According to r²SCAN, the (101) As2 Ni2 Tb1 surface (No. 62) has an adsorption energy of whole CH4 in r2SCAN of -0.27 eV.
At the r2SCAN+rVV10 level, a (001)-oriented surface of CrB-type YbSi shows a work function of 3.34 eV.